trigonal TlGeP (space group P3m1, #156)
functional: PBEsol
elastic stiffness constant C$_{33}$: 121.6 GPa
elastic stiffness constant C$_{44}$: 27.81 GPa
Poisson's ratio ν$_H$ in the Hill approximation: 0.267
isotropic aggregate V$_P$: 3.842 km s⁻¹
v$_t$ (polycrystal): 2.166 km s⁻¹
Debye characteristic temperature from elastic data: 243.1 K

tetragonal Ru$_2$CoAl$_4$ (space group P4/mmm, #123)
functional: r2SCAN
elastic stiffness constant C$_{33}$: 302.1 GPa
elastic stiffness constant C$_{44}$: 82.52 GPa
Poisson's ratio ν$_H$ in the Hill approximation: 0.276
isotropic aggregate V$_P$: 6.850 km s⁻¹
v$_t$ (polycrystal): 3.808 km s⁻¹
Debye characteristic temperature from elastic data: 523.3 K